{"formula": "Mo2Ge3", "sg": "C2/m", "xc": "MACE-MPA-0 (machine-learned potential)", "E_form [eV per atom]": 0.01}
{"formula": "NiPS", "sg": "Pca21", "xc": "MACE-MPA-0 (machine-learned potential)", "E_form [eV per atom]": -0.37}